Simulation summary

thermal ALD of Ru on Ru(0001) using Ru(tmm)(CO)$_3$ and CH$_3$CH$_2$OH (doses: 10 Pa for 2 s then 100 Pa for 10 s, with 5 s purges, tmm: trimethylenemethane) was studied in a mean-field microkinetic model on optB88-vdW//rev-vdW-DF2 (worse than guessing on published processes) (remark: this model missed its lab check; the model has no sink for the precursor's carbon, so any that stays limits growth; no growth of Ru, with solid C favoured; that may be false, as this functional puts deposition too far uphill; not yet steady), where its net Ru growth per cycle (200 °C) equals 0.00 atoms/nm².